## NiFeB2 (010) surface (space group P21/m, no. 11), 7.5 Å slab
PBE results
remark: doubtful
conduction band minimum below the vacuum level: 5.01 eV

## BiSbSTe2 (space group R3m, no. 160), sheet, number of layers: 1
LDA results
remark: doubtful
conduction band minimum below the vacuum level: 5.04 eV

## quartz-type GeO2 (0001) surface, 5.7 Å slab
PBEsol results
conduction band minimum below the vacuum level: 6.23 eV

## InN, (110) film, thickness ≈ 11 Å
PBE results
conduction band minimum below the vacuum level: 4.78 eV

## BiSbSe3 (010) surface (space group Cc, no. 9), 7.5 Å slab
PBEsol results
conduction band minimum below the vacuum level: 4.13 eV

## AlBN2 (010) surface (space group Cm, no. 8), 4.0 Å slab
PBEsol results
conduction band minimum below the vacuum level: 3.77 eV

## BN (space group P-6m2, no. 187), sheet, number of layers: 2
r2SCAN+rVV10 results
remark: doubtful
conduction band minimum below the vacuum level: 1.05 eV
experiment: BN (cubic, F-43m): electron affinity -0.3 eV

## Nb2S5 (space group Pmmn, no. 59), sheet, number of layers: 1
rVV10 results
conduction band minimum below the vacuum level: 5.80 eV

## Bi2Sb2SeSTe4 (space group Cm, no. 8), sheet, number of layers: 3
PBE0@PBE results
remark: doubtful
conduction band minimum below the vacuum level: 5.19 eV

## delafossite LaCuO2 (space group R-3m), (11-20) surface, 9.6 Å film
r²SCAN results
conduction band minimum below the vacuum level: 1.34 eV

## ordered Bi2Se0.5S2.5 (space group Pm, no. 6), sheet, number of layers: 3
r2SCAN+D4 results
remark: doubtful
conduction band minimum below the vacuum level: 5.07 eV

## Sn4S3O, sheet
HSE06 results
conduction band minimum below the vacuum level: 3.07 eV

## wurtzite AlP (11-20) surface, 3.9 Å slab
AM05 results
conduction band minimum below the vacuum level: 3.64 eV

## Sb2SeTe2 (space group R3m), sheet, 1 layer
HSEsol results
remark: doubtful
conduction band minimum below the vacuum level: 4.62 eV

## ordered W0.5Mo0.5O3 (space group Amm2, no. 38), sheet, number of layers: 1
HSE06 results
remark: doubtful
conduction band minimum below the vacuum level: 8.64 eV

## KSbO3 (10-11) surface (space group R-3, no. 148), 9.1 Å slab
PBEsol+D3 results
conduction band minimum below the vacuum level: 1.68 eV

## ZnO (10-10) surface, 14.2 Å slab
PBE results
conduction band minimum below the vacuum level: 4.98 eV
experiment: electron affinity 4.6 eV (single crystal, (10-10) face, sputtered and annealed, extrapolated to time zero after annealing, ARUPS)

## rock-salt SnTe (space group Fm-3m), (001) surface, 9.4 Å film
HSE06 results
conduction band minimum below the vacuum level: 3.73 eV
experiment: SnTe (cubic, Fm-3m): electron affinity 4.5 eV (298 K)

## PtS2 (space group P-3m1, no. 164), sheet, number of layers: 4
LDA results
conduction band minimum below the vacuum level: 5.19 eV

## MgGeO3 (001) surface (space group C2/m, no. 12), 11.5 Å slab
PBE results
conduction band minimum below the vacuum level: 4.89 eV

## InBNP (11-20) surface (space group P3m1, no. 156), 8.4 Å slab
PBE results
conduction band minimum below the vacuum level: 4.35 eV

## ordered W0.5Mo0.5Te2 (space group Cm, no. 8), sheet, number of layers: 2
r2SCAN+rVV10 results
remark: doubtful
conduction band minimum below the vacuum level: 3.88 eV

## ordered In0.5Ga0.5Te (11-20) surface (space group R-3m, no. 166), 4.2 Å slab
PBEsol results
conduction band minimum below the vacuum level: 4.80 eV

## GeSe2, sheet
PBE results
conduction band minimum below the vacuum level: 4.36 eV

## zinc-blende ScN (110) surface (space group F-43m, no. 216), 8.6 Å slab
PBE results
conduction band minimum below the vacuum level: 2.16 eV

## chalcopyrite CuInS2 (space group I-42d), (110) surface, 7.9 Å film
PBEsol+D3 results
conduction band minimum below the vacuum level: 4.50 eV
experiment: CuInS2 (chalcopyrite, I-42d): electron affinity 4.04 eV

## AlSc2N3 (110) surface (space group I4/mmm, no. 139), 8.8 Å slab
LDA results
conduction band minimum below the vacuum level: 3.33 eV

## InAlP2 (space group Pmn21), (100) surface, 6.0 Å film
HSE06 results
conduction band minimum below the vacuum level: 4.08 eV

## NaMgF3 (space group Pnma), (001) surface, 5.3 Å film
PBEsol results
conduction band minimum below the vacuum level: 2.08 eV

## GaCuBr4 (space group P2/m, no. 10), sheet, number of layers: 2
HSE06 results
conduction band minimum below the vacuum level: 4.66 eV

## KH2N (space group P42/ncm), (100) surface, 9.9 Å film
PBEsol+D3 results
conduction band minimum below the vacuum level: 1.39 eV

## CaKCO3F (11-20) surface (space group P-6m2, no. 187), 12.9 Å slab
LDA results
conduction band minimum below the vacuum level: 1.80 eV